DFT results

| Crystal | Symmetry | System | experimental value | Theory | Remark | Result |
|---|---|---|---|---|---|---|
| Ca₅Tc₆O₂₄ | C2 | - | - | DFT (r2SCAN) | - | modulus of rigidity (G) 31 GPa; E 79 GPa |
| Ba5Pt2Ga2O5 | I4/mmm | (112) surface | - | DFT (PBEsol) | - | work function φ 2.18 eV |
| monoclinic LaTaO₄ | P2₁/c | - | - | DFT (r2SCAN) | - | calculated smallest direct band-gap energy E_g,dir 4.08 eV |
| BiTe₂ | P3̄m1 | (112̄0) surface | - | r²SCAN+rVV10 | - | work function φ 4.57 eV |
| K₃Mn₂H₂Cl₅ | Immm | - | - | r²SCANh | - | average volume per atom 21.8 Å^3/atom |
| Sc2HfZrCN3 | R3m | - | - | DFT (r2SCAN) | - | mass density 7.25 g/cm3; decomposition energy (negative if stable) 9 meV per atom; cohesive energy (E_coh) 7.14 eV/atom; electronic DOS g(E_F) 0.13 per eV per atom |
| CsTi₂OTe₂ | P4/mmm | - | - | DFT (r2SCAN) | - | heat of formation -1.69 eV/atom |
| Lu₆Ni₃Zn₂ | I4/mmm | Hᵢ | - | DFT (r2SCAN) | - | binding energy (BE) of one additional H atom 1.08 eV; change in cell volume induced by one extra hydrogen atom 1.2 Å³; net cell magnetic moment change ΔM for one added H atom -0.57 μ_B |
| Rb₂CrO₄ | Pnma | - | density 3.5 g/cm³ (orthorhombic) | r²SCAN+U | - | mass density 3.68 g/cm3; decomposition energy (negative if stable) -183 meV per atom |
| La₄MgBi₂ | I4̄2d | - | - | DFT (r2SCAN) | - | net spin moment 0.00 μB per atom |
| Ta₃Co₂Si | Fd3̄m | (100) surface | - | DFT (r2SCAN) | - | γ_surf 2.93 J m⁻² |
| Hf₅Ge₃B | P6₃/mcm | (101̄0) surface | - | DFT (r2SCAN) | - | work function φ 4.46 eV |
| Na23AgSi12O36 | P1 | - | - | DFT (r2SCAN) | - | E_ST (hole) 1.27 eV; depth of the hole polaron level 2.60 eV |
| CoVO₄ | P2/c | (111̄) surface | - | r²SCAN+U | - | energy of adsorption E_ad of H bound to an anion -1.99 eV |
| pyrochlore Cd₂Ir₂O₇ | - | V_{O}× | - | DFT (r2SCAN) | - | vacancy-induced change in total magnetic moment -1.04 μ_B |
| CaLa₂HfO₆ | P2₁/c | - | - | DFT (r2SCAN) | - | mass density 6.81 g/cm3; decomposition energy (negative if stable) -5 meV per atom; cohesive energy (E_coh) 7.03 eV/atom |
| Ce₃Sc₄N₈ | R3̄m | - | - | DFT (r2SCAN) | - | incompressibility 166 GPa |
| YAsO₄ | Cmcm | - | - | DFT (r2SCAN) | - | calculated energy band gap 4.58 eV |
| Pd2CuHg2 | Cmmm | - | - | DFT (r2SCAN) | - | average volume per atom 17.1 Å^3/atom |
| Ta2VN5 | Cmcm | - | - | DFT (r2SCAN) | - | modulus of rigidity (G) 87 GPa; E 231 GPa |
| RbKNa2Bi2Si2O7(CO3)2 | P-1 | - | - | r²SCAN+rVV10 | - | electron DOS mass 1.23 m₀; DOS effective mass m_d* for holes 2.01 m₀; minimum interband spacing to the next-higher band over near-edge electron states 0.02 eV; m*_e along the lightest axis 0.83 m₀; electron effective mass in the heaviest direction 1.80 m₀; magnitude of the exchange splitting of the conduction band edge 0.00 eV |
| CuBe₃AlO₅ | R3m | (112̄3) surface | - | DFT (r2SCAN) | may be polar | γ_surf 1.81 J m⁻² |
| LiMg7Hg7MoSe8S8 | Pm | - | - | hybrid DFT (HSE06) | - | calculated energy band gap 0.83 eV |
| SrSc₄InON₂ | Cmcm | - | - | DFT (r2SCAN) | - | heat of formation -1.81 eV/atom |
| Os₂Ir₇B | P6̄m2 | (0001) surface | - | DFT (r2SCAN) | - | γ_surf 2.22 J m⁻² |
| Li₃FeAl₂O₆ | C2/m | - | - | r²SCAN+U | - | net spin moment 0.00 μB per atom |
| Ga₄AsP₃ | P4̄3m | - | GaP0.75As0.25 (alloy, F-43m): band gap 2.12 eV (300 K, indirect, single-crystal epitaxial film, optical measurement) | hybrid DFT (HSE06) | - | calculated smallest direct band-gap energy E_g,dir 1.94 eV; calculated band gap with SOC 1.88 eV |
| Mn₆Ge | P1̄ | - | - | DFT (r2SCAN) | - | calculated energy band gap 0.00 eV |
| Ca₄PrTb₃Al₄Te₁₆ | P1 | - | - | derived from HSE06, and from the study of doping limits (r²SCAN+rVV10, against HSE06's band edges) | - | width of the Fermi-level window between the doping limits -0.02 eV |
| Mg₈Hg₆AlRuTe₁₆ | Cm | - | - | r²SCAN+rVV10 | - | heat of formation -0.54 eV/atom |
| Ac₂SnO | P3₁21 | - | - | DFT (r2SCAN) | - | mass density 7.26 g/cm3; decomposition energy (negative if stable) 40 meV per atom; cohesive energy (E_coh) 5.25 eV/atom |
| PbGe₁₂Si₁₁O₄₆(O₂) | P1 | - | - | hybrid DFT (HSE06) | - | calculated energy band gap 4.16 eV |